{"formula": "ScCuBaRaO3Te (001) surface", "sg": "#129", "xc": "r2SCAN+rVV10", "remark": "about 1.0 eV more on a face of like energy", "depth of the conduction band minimum below the vacuum level in semilocal DFT [eV]": 0.64, "semilocal ionization energy [eV]": 2.04}
{"formula": "Zr5Au2N4", "sg": "#194", "xc": "r2SCAN", "total magnetic moment per atom [μ_B/atom]": 0.00}
{"formula": "AuCaH", "sg": "#63", "xc": "r2SCAN", "mass per unit volume [g/cm3]": 7.67, "energy relative to competing phases [meV per atom]": 96, "cohesive energy of the solid [eV/atom]": 3.23, "Fermi-level density of states [per eV per atom]": 0.18}
{"formula": "Zn4P2BrCl", "sg": "I-42m", "xc": "r2SCAN", "total magnetic moment per atom [μ_B/atom]": 0.00}
{"formula": "NiGd4Ce2O12", "sg": "#2", "xc": "HSE06", "calculated minimum direct band gap [eV]": 2.87}
{"formula": "SnInZnN3 (100) surface", "sg": "#58", "xc": "r2SCAN", "VBM depth below vacuum [eV]": 5.47}
{"formula": "GaSCl", "sg": "#164", "xc": "optB86b-vdW", "ΔE_f [eV/atom]": -0.97}
{"formula": "AlGaS3", "sg": "#9", "xc": "r2SCAN+rVV10", "total magnetic moment per atom [μ_B/atom]": 0.00}
{"formula": "Pb2As2O7", "sg": "#5", "xc": "r2SCAN", "total magnetic moment per atom [μ_B/atom]": 0.00}
{"formula": "Ca6Y2O9", "sg": "P-3m1", "xc": "diffusion Monte Carlo on cohesion (with LDA's fixed nodes, against r2SCAN)", "change in cohesive energy on going from DFT to diffusion QMC [eV/atom]": -0.13}
{"formula": "Zr2LaNaO6", "sg": "#26", "xc": "HSE06", "calculated minimum direct band gap [eV]": 5.84}
{"formula": "TiZr3Ba4O12", "sg": "#107", "xc": "HSE06", "calculated bandgap energy [eV]": 4.19}